First-principles data

B20 cobalt monosilicide, Li_Co center
functional: DFT (r2SCAN)
remark: not checked against measurements
relaxation volume: 2.2 Å³
slope of the formation energy with tensile biaxial strain in the (001) plane: -41 meV/%
slope of the formation energy with tensile strain under uniaxial stress along [100]: -15 meV/%

bixbyite In2O3 [Ia-3], vacancy of In next to interstitial H, in its lowest form at each charge
functional: DFT (r2SCAN)
remark: not checked against measurements
relaxation volume (charge -2, Fermi level at the valence band top): 2.2 Å³
relaxation volume (charge -2, Fermi level at the conduction band bottom): -8.6 Å³
slope of the formation energy with tensile biaxial strain in the (001) plane (charge -2, Fermi level at the valence band top, minimum over orientations): -61 meV/%
slope of the formation energy with tensile biaxial strain in the (001) plane (charge -2, Fermi level at the valence band top, maximum over orientations): 14 meV/%
slope of the formation energy with tensile strain under uniaxial stress along [110] (charge -2, Fermi level at the valence band top, minimum over orientations): -29 meV/%
slope of the formation energy with tensile strain under uniaxial stress along [110] (charge -2, Fermi level at the valence band top, maximum over orientations): 36 meV/%

Ru2Al3 [I4/mmm], Cl migration by the interstitial mechanism, at the highest saddle for diffusion within the (001) plane, Cl next to 5 Al and 1 Ru, host Ru displaced off the lattice sites
functional: DFT (r2SCAN)
remark: rough, from a coarse k-mesh
relaxation volume: 24.5 Å³

Rh [Fm-3m], Sb on Rh's site
functional: DFT (r2SCAN)
relaxation volume (216-site supercell): 5.7 Å³
distance from the defect atom to the nearest Rh atom: 2.73 Å
Bader charge of the Sb defect atom: 0.72 e

wurtzite zinc monoxide [#186], Mg_i center, in the lowest form on its migration path
functional: DFT-PBEsol
remark: a rival form or path lies close; not checked against measurements
relaxation volume (charge +2, Fermi level at the valence band top): 12.4 Å³
relaxation volume (charge +2, Fermi level at the conduction band bottom): 15.5 Å³

MnP-type NiSi [Pnma], Ag on Ni's site
functional: RPBE
remark: not checked against measurements
relaxation volume: 9.7 Å³
slope of the formation energy with tensile biaxial strain in the (001) plane: -121 meV/%
slope of the formation energy with tensile strain under uniaxial stress along [100]: -31 meV/%

zincblende boron nitride, Vac_N center, in its lowest form at each charge
functional: DFT (r2SCAN)
remark: not checked against measurements
relaxation volume (charge +1, Fermi level at the valence band top): -0.7 Å³
relaxation volume (charge +1, Fermi level at the conduction band bottom): -0.2 Å³
slope of the formation energy with tensile biaxial strain in the (001) plane (charge +1, Fermi level at the valence band top): 29 meV/%
slope of the formation energy with tensile strain under uniaxial stress along [110] (charge +1, Fermi level at the valence band top): 14 meV/%

RuAl [Pm-3m], F trapped at a vacancy of Al, F next to 2 Al and 2 Ru, one Ru atom moved from its own site to a site of Al
functional: DFT (r2SCAN)
remark: rough, from a coarse k-mesh
relaxation volume: 3.3 Å³

rocksalt zirconium(III) nitride, B_N center
functional: DFT (r2SCAN)
remark: not checked against measurements
relaxation volume: 4.9 Å³
slope of the formation energy with tensile biaxial strain in the (001) plane: -126 meV/%
slope of the formation energy with tensile strain under uniaxial stress along [100]: -52 meV/%

hexagonal elemental silicon (Si) [#194], Pb_Si at the (0001) I3 (T2) stacking fault, charge 0
functional: r2SCAN (VASP)
relaxation volume (far from the fault): 13.6 Å³

orthorhombic hafnium(IV) oxide (HfO2) [#29], Ru_i center, in the lowest form on its migration path
functional: DFT-PBEsol
remark: a rival form or path lies close; not checked against measurements
relaxation volume (charge +2, Fermi level at the valence band top): 18.7 Å³
relaxation volume (charge +2, Fermi level at the conduction band bottom): 22.4 Å³

Ti2N [P42/mnm], C migration by the interstitial mechanism, at rest C takes a site of N and pushes that atom out, at the highest saddle for diffusion in three dimensions, C next to 3 Ti, host N displaced off the lattice sites
functional: DFT (r2SCAN)
remark: rough, from a coarse k-mesh
relaxation volume: 7.5 Å³